Calculated properties

compound; symmetry; method; remark; V/N [Å³ per atom]
Ca2IrBiO6; R-3; HSE06 hybrid DFT; doubtful: the run may have ended in a false, metastable or unconverged electronic or spin state; 12.7
Mg2CdGeS4; Cm; r²SCAN+rVV10; -; 18.8
Mg2NaAlSe4; I-42m; MACE-MPA-0+D3(BJ) (machine-learned potential); doubtful: it relaxed to a cell whose proportions differ from the given one's by over 8%; 24.9
Sr2RuAlS6; Fm-3m; r2SCAN meta-GGA; -; 20.8
GaAl4As4Sb; Imm2; HSE06 hybrid DFT; -; 24.0
InGe2; I4/mmm; vdW-DF3-opt1; -; 21.6
Pb2SnTiO6; P4/mmm; SevenNet-0+D3(BJ) (machine-learned potential); -; 13.1
CoNi6Cu5; Immm; SevenNet-l3i5 (machine-learned potential); -; 11.2